Calculated properties

Q: What does r2SCAN give for PmAlO3 (R-3c)?
A: The volume is 10.5 Å³/atom.